Computed values

wurtzite AlN with Li on 8.33% of the cation sites and P on 8.33% of the cation sites, stress-free, one quasi-random Al40Li4P4N48 cell; r2SCAN (remark: the same calculation in r2SCAN+rVV10 missed its lab check); thickness-mode electromechanical coupling coefficient kt²: 4.5 %
wurtzite AlN with Mg on 8.33% of the cation sites and V on 4.17% of the cation sites, stress-free, one quasi-random Al42Mg4V2N48 cell, single domain; r2SCAN (remark: not checked against measurements); e33: 1.51 C/m²; e31: -0.55 C/m²; e15: -0.27 C/m²; thin-film piezoelectric stress constant e31,f (clamped): -1.03 C/m²
3C-SiC (F-43m) at a substitutional Bi doping level of 7.6×10²⁰/cm³ (1.56% of C sites), periodic dopants in charge state q = 0, undoped lattice parameters from r2SCAN, w/o SOC; LAK on r2SCAN geometries (remark: not checked against measurements); theoretical band gap Eg of the undoped host: 2.134 eV
diamond cubic elemental silicon [Fd3̄m, No. 227], (B_Si + Mnᵢ) complex, global-minimum configuration found for each charge state; r2SCAN; relaxation volume in charge state 0: -11.7 Å3; biaxial strain coefficient of the defect formation energy ((001) plane, tensile positive), lowest value over all orientations, charge state 0: 76 meV/%; (dE_f/dε_∥)_max over orientations, (001) biaxial strain, tension positive, q = 0: 96 meV/%; rate of change of the formation energy with uniaxial-stress tensile strain along [110], q = 0, lowest value over orientations: 25 meV/%; highest slope of formation energy vs. tensile strain among defect orientations, uniaxial stress along [110], charge 0: 54 meV/%